According to r2SCAN, HfN3VZr(010) surface (Imm2) (d_slab = 8.9 Å) has a surface energy γ of 1.60 J/m².